Calculated properties

Q: What does HSE06+SOC give for electron transport in rhombohedral BO3Rh [R-3c]?
A: The thermopower at 900 K for a doping level of 1e+18 cm⁻³ is -835 μV K⁻¹, the thermopower at 900 K for a doping level of 1e+19 cm⁻³ is -636 μV K⁻¹, the thermopower at 900 K for a doping level of 1e+20 cm⁻³ is -439 μV K⁻¹ and the thermopower at 900 K for a doping level of 1e+21 cm⁻³ is -245 μV K⁻¹.

Q: What does r2SCAN+SOC give for electron transport in hexagonal CuSbYb [P6_3/mmc] (remark: The undoped crystal's own electrons and holes change the coefficient by 10 μV/K or more up to 10²¹ per cm³ at 300 K, up to 10²¹ at 600 K and up to 10²¹ at 900 K, and the second set's often at heavier doping and lower temperature too. Those values hang on the overlap, and on giving electrons and holes the same relaxation time. r2SCAN can close a real gap)?
A: The thermopower at 900 K for a doping level of 1e+18 cm⁻³ is -80 μV K⁻¹, the thermopower at 900 K for a doping level of 1e+19 cm⁻³ is -80 μV K⁻¹, the thermopower at 900 K for a doping level of 1e+20 cm⁻³ is -79 μV K⁻¹ and the thermopower at 900 K for a doping level of 1e+21 cm⁻³ is -76 μV K⁻¹.

Q: What does r2SCAN+SOC give for holes in monoclinic O6Se2Sn [P2_1/c]?
A: The thermopower at 900 K for a doping level of 1e+18 cm⁻³ is 787 μV K⁻¹, the thermopower at 900 K for a doping level of 1e+19 cm⁻³ is 589 μV K⁻¹, the thermopower at 900 K for a doping level of 1e+20 cm⁻³ is 391 μV K⁻¹ and the thermopower at 900 K for a doping level of 1e+21 cm⁻³ is 199 μV K⁻¹.

Task: estimate the r2SCAN+SOC result for holes in tetragonal AsBiOSr4 [I4mm].
Answer: thermopower at 900 K for a doping level of 1e+18 cm⁻³ 566 μV K⁻¹, thermopower at 900 K for a doping level of 1e+19 cm⁻³ 377 μV K⁻¹, thermopower at 900 K for a doping level of 1e+20 cm⁻³ 189 μV K⁻¹ and thermopower at 900 K for a doping level of 1e+21 cm⁻³ 73 μV K⁻¹

Task: estimate the r2SCAN+SOC result for holes in trigonal O9Sb2Sr3Zn [P-3m1].
Answer: thermopower at 900 K for a doping level of 1e+18 cm⁻³ 855 μV K⁻¹, thermopower at 900 K for a doping level of 1e+19 cm⁻³ 659 μV K⁻¹, thermopower at 900 K for a doping level of 1e+20 cm⁻³ 460 μV K⁻¹ and thermopower at 900 K for a doping level of 1e+21 cm⁻³ 262 μV K⁻¹

Task: estimate the r2SCAN+SOC result for holes in orthorhombic K2PdSe2 [Immm] (remark: The undoped crystal's own electrons and holes change the coefficient by 10 μV/K or more up to 10¹⁹ per cm³ at 900 K, and the second set's often at heavier doping and lower temperature too. Those values, of which some even have their sign reversed, hang on the gap, and on giving electrons and holes the same relaxation time. r2SCAN usually makes a gap too narrow. HSE06 gives these bands a gap of 1.62 eV).
Answer: thermopower at 900 K for a doping level of 1e+18 cm⁻³ -99 μV K⁻¹, thermopower at 900 K for a doping level of 1e+19 cm⁻³ 581 μV K⁻¹, thermopower at 900 K for a doping level of 1e+20 cm⁻³ 437 μV K⁻¹ and thermopower at 900 K for a doping level of 1e+21 cm⁻³ 240 μV K⁻¹

Q: What does HSE06+SOC give for electron transport in monoclinic ordered Ba0.2Ca0.8Se [C2/m]?
A: The thermopower at 900 K for a doping level of 1e+18 cm⁻³ is -632 μV K⁻¹, the thermopower at 900 K for a doping level of 1e+19 cm⁻³ is -434 μV K⁻¹, the thermopower at 900 K for a doping level of 1e+20 cm⁻³ is -242 μV K⁻¹ and the thermopower at 900 K for a doping level of 1e+21 cm⁻³ is -77 μV K⁻¹.

Q: What does HSE06+SOC give for electrons in Nb12WO33 [C2]?
A: The thermopower at 900 K for a doping level of 1e+18 cm⁻³ is -646 μV K⁻¹, the thermopower at 900 K for a doping level of 1e+19 cm⁻³ is -448 μV K⁻¹, the thermopower at 900 K for a doping level of 1e+20 cm⁻³ is -254 μV K⁻¹ and the thermopower at 900 K for a doping level of 1e+21 cm⁻³ is -104 μV K⁻¹.